DFT results

Q: What does r2SCAN+rVV10//rev-vdW-DF2 give for the reaction Al(N(CH3)2)2F* → Al(N(CH3)2)F* + N(CH3)2* on Al-terminated D023-ZrAl3(110) (remark: this method puts whole depositions too far uphill)?
A: The reaction energy (each species adsorbed separately) is -0.06 eV.

Q: What does RPBE//rev-vdW-DF2 give for the surface reaction SiClN(CH₃)₂(ads) → SiN(CH₃)₂(ads) + Cl(ads) on ScSi(010) with mixed Sc/Si termination (c < a < b) (remark: not checked against measurements)?
A: The reaction energy (each species adsorbed separately) is -1.57 eV.

Task: estimate the RPBE//rev-vdW-DF2 result for the reaction Hf(NH2)Br* → HfBr* + NH2* on Hf/N-terminated HfN(100) (remark: this method puts whole depositions too far uphill).
Answer: reaction energy (each species adsorbed separately) 1.38 eV

Q: What does r2SCAN+rVV10//rev-vdW-DF2 give for the reaction TiCp2* + H* → Ti(Cp)* + CpH* on Si/Ti-terminated C54-TiSi2(131) (axes a < b < c) (remark: this method puts whole depositions too far uphill; an adsorbate's ring lies on the surface, and has nearly left its metal)?
A: The reaction energy (each species adsorbed separately) is 0.60 eV.

Task: estimate the rev-vdW-DF2//r2SCAN+rVV10 result for the etch step (*N)2(*NH)SiF + HF(g) + HF(g) → (*N)2SiF2 + *NH2 + HF(g) (HF breaking the Si-N back bond (to *NH), with a second HF as the proton's relay) on amorphous Si3N4 with 4.3 NH2 and 4.3 NH per nm² (at the Si that starts bonded to F at 1.61, N at 1.70, N at 1.78 and N at 1.82 Å, whose 1.70 Å bond breaks, 1.16 nm² cell) (remark: not checked against measurements; its edge-sharing tetrahedra may be unusually reactive; one patch of a glass that a learned potential made; one site of one small amorphous model; the path runs on past a lower adduct; the surface is metastable, as it has a lower form).
Answer: reaction energy (from the separated reactants to the separated products) 1.19 eV, reaction energy (from the separated reactants to the adsorbed products, before desorption) 0.53 eV and desorption energy of the gaseous product 0.67 eV

Task: estimate the r2SCAN+rVV10 result for the reaction Si-O + HBr → Si-Br + H-O of one molecule with one Si-O bond in amorphous Hf2Si2O5N2 (at one 1.6 Å bond picked for a low transition state and for a low product, with the attacked Si bonded to 3 O and 1 N, and the leaving O to 1 Si and 1 Hf at an angle of 137° to the bond) (remark: this method missed its lab check on reaction energies; a learned potential made the glass; other bonds change too; the search is unsure in glasses with a metal; the attacked bond doesn't fully break).
Answer: reaction energy (from the free gas and the empty glass, negative if favourable) -0.01 eV

Task: estimate the rev-vdW-DF2 result for the reaction Al(dmap)(CH3)* → Al(dmap)* + CH3* on Al/Ni-terminated NiAl(110) precovered with 3.2 Al(CH3) per nm² (0.94 nm² cell, dmap: 1-dimethylamino-2-propoxide) (remark: this method puts whole depositions too far uphill).
Answer: reaction energy (each species adsorbed separately) 0.61 eV

Task: estimate the RPBE//rev-vdW-DF2 result for the surface step W(C₆H₆)* + O* → W* + cyclo[CH(O)CHCHCHCHCH]* on W(110) (remark: this method puts whole depositions too far uphill; an adsorbate's ring lies on the surface, and has nearly left its metal).
Answer: reaction energy (each species adsorbed separately) 1.72 eV

Task: estimate the r2SCAN+rVV10//rev-vdW-DF2 result for CHCHCCH* → CHCCHC* + H* on Ir(100) (remark: not checked against measurements).
Answer: reaction energy (each species adsorbed separately) 0.09 eV

Task: estimate the optB88-vdW//rev-vdW-DF2 result for the reaction HI* → H* + I* on Rh(111) precovered with 1.9 (EtCp) per nm² (supercell area of 1.57 nm²) (remark: not checked against measurements).
Answer: reaction energy (each species adsorbed separately) -2.02 eV

Q: What does rev-vdW-DF2 give for the reaction Cu(acac)2* + H* → Cu(acac)* + Hacac* on Al/Cu-terminated θ-CuAl2(101) (Hacac: acetylacetone (enol), acac: acetylacetonate) (remark: this method puts whole depositions too far uphill)?
A: The reaction energy (each species adsorbed separately) is 0.51 eV.

Task: estimate the RPBE//rev-vdW-DF2 result for the reaction Ni(PF3)* → Ni* + PF3* on Ni-terminated δ-Ni2Si(100) (axes b < a < c) precovered with 15.3 Si per nm² (supercell area of 1.05 nm²) (remark: this method puts whole depositions too far uphill).
Answer: reaction energy (each species adsorbed separately) 0.87 eV

Task: estimate the RPBE//rev-vdW-DF2 result for bond cleavage in adsorbed CH₃Br yielding CH₃* + Br* on the Mo/Si termination of tetragonal MoSi₂(110) (remark: not checked against measurements).
Answer: reaction energy (each species adsorbed separately) -0.95 eV

Q: What does RPBE//r2SCAN+rVV10 give for the etch step (*O)3Si(OH) + HF(g) + NH3(g) → (*O)2SiF(OH) + *OH + NH3(g) (HF breaking the Si-O back bond, with NH3 as the proton's relay) on hydroxylated (101) surface of α-cristobalite SiO₂ with 4.9 single silanol groups nm⁻² (1.63 nm² supercell) (remark: not checked against measurements; the product is barely a minimum)?
A: The reaction energy (from the separated reactants to the adsorbed products, before desorption) is 0.39 eV.

Task: estimate the RPBE//rev-vdW-DF2 result for the dissociation of adsorbed SiH₃CH₃ into adsorbed SiH₂CH₃ and adsorbed H on the Si-terminated (011) surface of PtSi (b < a < c setting) precovered with 6.3 Cl per nm² (supercell area of 1.58 nm²) (remark: not checked against measurements; the surface itself rearranges).
Answer: reaction energy (each species adsorbed separately) 0.74 eV

Task: estimate the RPBE//rev-vdW-DF2 result for the surface step CH₃OH* → CH₃* + OH* on Ru (0001) precovered by 1.9 (Cp) per nm² (supercell area of 1.59 nm²) (remark: not checked against measurements).
Answer: reaction energy (each species adsorbed separately) -0.61 eV